First-principles data

* intermetallic PrIr₄Ga (P6/mmm): r2SCAN mass density 15.43 g/cm3, energy relative to the most stable decomposition products 15 meV per atom, density of states at the Fermi level 0.61 per eV per atom
* zinc manganese oxide Zn₅Mn₄O₉ (Cmc2₁): r2SCAN mass density 5.19 g/cm3, energy relative to the most stable decomposition products 12 meV per atom, cohesive energy E_c 4.29 eV per atom